At the r²SCAN level, Ag2IrGa (P4/nmm, no. 129) shows a magnetic moment of 0.0 μB per atom.
According to r2SCAN+rVV10, Sb2F5 (P2, no. 3) has a magnetic moment of 0.0 μB per atom.
At the r²SCAN level, SrW2O7 (P21/c) shows a magnetic moment of 0.0 μB per atom.
According to r2SCAN+rVV10, Cu2RuTe3 (Pca21) has a magnetic moment of 0.0 μB per atom.
According to r²SCAN, BaAu3GaS4 (Pnna) has a magnetic moment of 0.0 μB per atom.
According to r²SCAN, Ge3MoN3 (P-3m1) has a magnetic moment of 0.0 μB per atom.
At the r2SCAN+rVV10 level, MnTeCl6 (Pnn2, no. 34) shows a magnetic moment of 0.0 μB per atom.
According to r²SCAN, Cd2Sc2O5 (P-1, no. 2) has a magnetic moment of 0.0 μB per atom.
At the r²SCAN level, LaH2 (Pnma, no. 62) shows a magnetic moment of 0.0 μB per atom.
According to r²SCAN, Fe2P-type CoNiP (remark: the magnetic order is undecided) has a magnetic moment of 0.0 μB per atom.
According to r2SCANh, HfTiON2 (Ibca, no. 73) has a magnetic moment of 0.0 μB per atom.
At the r²SCAN level, Mg4Sc3Ti5S16 (R-3m, no. 166) (remark: the magnetic order is undecided) shows a magnetic moment of 0.2 μB per atom.
At the r²SCAN level, Na2BeO2 (Fmmm, no. 69) shows a magnetic moment of 0.0 μB per atom.
According to r²SCAN, ScCoIn2 (Fm-3m, no. 225) has a magnetic moment of 0.0 μB per atom.
According to r2SCAN+rVV10, ZnInTe (P-3m1, no. 164) has a magnetic moment of 0.0 μB per atom.
At the r²SCAN level, HfMnSn2 (Cm, no. 8) (remark: the magnetic order is undecided) shows a magnetic moment of 0.8 μB per atom.
According to r²SCAN, CsZnBi (Cmcm) has a magnetic moment of 0.0 μB per atom.
At the r2SCAN+rVV10 level, MgBe8C3N2 (I-4m2, no. 119) shows a magnetic moment of 0.0 μB per atom.
At the r²SCAN level, Ca3WInAs5 (Pm) shows a magnetic moment of 0.0 μB per atom.
According to r²SCAN, Sr2Ge2Si (C2/c, no. 15) has a magnetic moment of 0.0 μB per atom.
At the r²SCAN level, CuGa2Si2N5 (P1, no. 1) shows a magnetic moment of 0.0 μB per atom.
At the PBEsol level, CrTi2N3 (Immm, no. 71) shows a magnetic moment of 0.3 μB per atom.
At the r²SCAN level, ScNiC2 (Amm2, no. 38) shows a magnetic moment of 0.0 μB per atom.
At the r2SCAN+U level, VO (P42/mmc, no. 131) shows a magnetic moment of 0.0 μB per atom.
According to r2SCAN+rVV10, Bi2O(SO2)S (Cmme) has a magnetic moment of 0.0 μB per atom.
According to r²SCAN, GeMoO4 (P-1, no. 2) has a magnetic moment of 0.0 μB per atom.
At the r²SCAN level, In2RuO5 (C2/c, no. 15) shows a magnetic moment of 0.0 μB per atom.
At the r2SCAN+U level, HgFeMoO4 (I-4m2, no. 119) shows a magnetic moment of 0.0 μB per atom.
According to r2SCAN+rVV10, BiScSnO5 (Pnma, no. 62) has a magnetic moment of 0.0 μB per atom.
According to r²SCAN, La2Ge2VN5 (P-421m) has a magnetic moment of 0.0 μB per atom.
At the r²SCAN level, CrGe4 (P4/mmm) (remark: the magnetic order is undecided) shows a magnetic moment of 0.4 μB per atom.
According to PBEsol, Mo2Re2H3 (Pbam, no. 55) has a magnetic moment of 0.0 μB per atom.